With PET-OMAD-S (machine-learned potential), we obtain for Sn3TeSe3S2 (space group R3, rhombohedral) a volume of 25.9 Å³/atom. With r²SCAN+D3(BJ), we obtain for Zn2LiO3 (space group C2/c, monoclinic) (-0.8% strain applied along the [010] axis) (remark: doubtful) a DOS near E_F (about ±0.4 eV) of 0.563 states/eV per atom. Calculations on AlGa2As2Sb (space group Imm2, orthorhombic) with r2SCAN meta-GGA yield a volume of 24.8 Å³/atom. Calculations on VSeTe (space group R3m, rhombohedral) with optB88-vdW yield a formation energy from the elements of -0.50 eV/atom. Calculations on Hf2SrBaO6 (space group I-42m, tetragonal) with DFT (PBE) (remark: doubtful: it includes the strain energy of another functional's geometry) yield a formation energy from the elements of -3.37 eV/atom. With rev-vdW-DF2, we obtain for MoW3Se7Te (space group P3m1, trigonal) a CBM effective mass of 0.56 m_0. Calculations on RuV2CoO6 (space group R3, rhombohedral) (+1% biaxial strain parallel to (0001)) with MACE-MPA-0 (machine-learned potential) yield a volume of 10.6 Å³/atom. With DFT-LDA, we obtain for RuFe (space group Pm-3m, cubic) (remark: not the ground state) a calculated bandgap energy of 0.00 eV. Calculations on MgGeO3 (space group P4mm) (at 1.5 GPa) with DFT-LDA yield a CBM effective mass of 0.25 m_0. Calculations on Sc5SbSe4Te5 (space group Cm) with DFT-LDA yield a crystallographic density D_x of 5.460 g/cm³, an average nearest-neighbour interatomic distance of 2.702 angstrom, an a-axis length of 20.59 angstrom, a lattice parameter b of 3.943 angstrom, a c of 10.62 angstrom and a conventional unit-cell parameter β of 113.4 degrees. Calculations on ZrPbTe3 (space group P63/mmc, hexagonal) with DFT (PBEsol) (remark: doubtful) yield a DOS near E_F (about ±0.2 eV) of 0.426 states/eV per atom. Calculations on ordered GaTe0.5S0.5 (space group Fmmm, orthorhombic) with DFT (PBEsol) yield a volume of 23.7 Å³/atom.